Simulation summary

Task: estimate the r²SCAN+rVV10 result for Ba2PbCeO6 (R-3, #148).
Answer: crystallographic density Dx 7.33 g cm⁻³, decomposition energy (negative if stable) -11 meV/atom and cohesive energy 5.66 eV/atom

Task: estimate the optB86b-vdW result for La5IrSe4 (I4/mmm).
Answer: crystallographic density Dx 7.21 g cm⁻³, decomposition energy (negative if stable) 17 meV/atom and total density of states (TDOS) at EF 0.68 per eV per atom

Task: estimate the DFT-r2SCAN result for CuIn3P2S2 (P-4m2).
Answer: crystallographic density Dx 4.73 g cm⁻³, decomposition energy (negative if stable) 15 meV/atom and cohesive energy 3.47 eV/atom

Q: What does rev-vdW-DF2 give for Nb3WTe2S6 (Imm2)?
A: The crystallographic density Dx is 6.02 g cm⁻³, the decomposition energy (negative if stable) is 82 meV/atom and the total density of states (TDOS) at EF is 0.61 per eV per atom.

Q: What does DFT-r2SCAN give for PZT 75/25 (I4mm, #107)?
A: The crystallographic density Dx is 7.85 g cm⁻³, the decomposition energy (negative if stable) is 40 meV/atom and the cohesive energy is 6.01 eV/atom.

Task: estimate the DFT-r2SCAN result for Mo3Pd (Pm-3n, #223).
Answer: crystallographic density Dx 10.65 g cm⁻³, decomposition energy (negative if stable) 143 meV/atom, cohesive energy 5.13 eV/atom and total density of states (TDOS) at EF 0.96 per eV per atom

Q: What does DFT-r2SCAN give for Ca2ZnO3 (P-3m1, #164)?
A: The crystallographic density Dx is 4.38 g cm⁻³, the decomposition energy (negative if stable) is 78 meV/atom and the cohesive energy is 4.96 eV/atom.

Task: estimate the r²SCAN+rVV10 result for MgInAlS4 (P4122, #91).
Answer: crystallographic density Dx 3.46 g cm⁻³, decomposition energy (negative if stable) 30 meV/atom and cohesive energy 4.13 eV/atom

Q: What does HSE06+D3 give for rhombohedral dysprosium oxyfluoride?
A: The crystallographic density Dx is 8.57 g cm⁻³ and the decomposition energy (negative if stable) is -39 meV/atom.
Experimentally, DyOF (phase not stated) has a density of 8.18 g/cm³.

Q: What does r²SCAN+U give for MnFe3O5 (Cmcm, #63)?
A: The crystallographic density Dx is 5.45 g cm⁻³ and the decomposition energy (negative if stable) is 52 meV/atom.

Task: estimate the r²SCAN+rVV10 result for Nb3Te2 (I4/mmm, #139).
Answer: crystallographic density Dx 7.84 g cm⁻³, decomposition energy (negative if stable) -1 meV/atom, cohesive energy 5.44 eV/atom and total density of states (TDOS) at EF 0.51 per eV per atom

Q: What does DFT-r2SCAN give for BaIn2 (Imma, #74)?
A: The crystallographic density Dx is 6.23 g cm⁻³, the decomposition energy (negative if stable) is -74 meV/atom, the cohesive energy is 2.93 eV/atom and the total density of states (TDOS) at EF is 0.19 per eV per atom.

Q: What does r²SCAN+rVV10 give for CuAu-I ordered InGaAs2 (P-4m2, #115)?
A: The crystallographic density Dx is 5.50 g cm⁻³, the decomposition energy (negative if stable) is 23 meV/atom and the cohesive energy is 3.33 eV/atom.

Task: estimate the r²SCAN+rVV10 result for PbSbTe3 (R3m, #160).
Answer: crystallographic density Dx 7.18 g cm⁻³, decomposition energy (negative if stable) 76 meV/atom, cohesive energy 2.87 eV/atom and total density of states (TDOS) at EF 0.66 per eV per atom

Task: estimate the r²SCAN+rVV10 result for CuHg2InSe4 (I-42m, #121).
Answer: crystallographic density Dx 7.01 g cm⁻³, decomposition energy (negative if stable) 11 meV/atom and cohesive energy 2.77 eV/atom

Task: estimate the DFT-r2SCAN result for monoclinic zirconia.
Answer: crystallographic density Dx 5.78 g cm⁻³ and cohesive energy 7.53 eV/atom
When it is measured, the density is 5.85 g/cm³ (baddeleyite) and the cohesive energy is 7.59 eV per atom (atomization enthalpy at 298 K, from measured heats, thermochemical cycle).